TiSi2-type titanium digermanide (1 0 0), 6.3 Å thick film by DFT-PBEsol -> average nearest-neighbor distance 2.540 Å, extent of the slab's atomic coordinates along the surface normal 5.051 Å, minimum atomic pair distance r_min 2.504 Å
orthorhombic ordered Ge₀.₅Si₀.₅O₂ (0 1 0) (space group Pmn2₁, no. 31), 8.7 Å thick film by rigid-ion Morse (force field) -> surface energy per unit area 2.14 J m⁻²
monoclinic InGaAlP₃ (0 1 0) (space group Cm, no. 8), 4.0 Å thick film by DFT-PBE -> surface energy per unit area 0.56 J m⁻²
monoclinic Mg₅ZnS₂Se₃Te (space group Pm, no. 6) by DFT-r2SCAN -> density 3.348 g/cm3, average nearest-neighbor distance 2.486 Å, unit cell dimension a 7.215 Å, unit-cell edge length b 4.156 Å, c-axis length 10.18 Å, lattice parameter β (conventional cell) 90.21 °
orthorhombic ordered In₀.₆Ga₀.₄As (space group Imm2, no. 44) by DFT-PBEsol -> bulk elastic modulus 60 GPa
rhombohedral ordered Hg₀.₅Zn₀.₅S (112̄0) (space group R3m, no. 160), 5.9 Å thick film by MACE-MPA-0 (machine-learned potential) -> surface energy per unit area 0.26 J m⁻²
tetragonal calcium diazenide (CaN₂) (space group I4/mmm, no. 139), point defect P(N), 1-in-16 replacement by PET-OMAD-S (machine-learned potential) -> energy of substitution 1.05 eV
rhombohedral MoAl₅ (space group R3̄c, no. 167), point defect Cr(Mo), 1-in-8 replacement by DFT-PBEsol -> density of states N(E) averaged over approximately EF ± 0.4 eV 0.265 states/eV per atom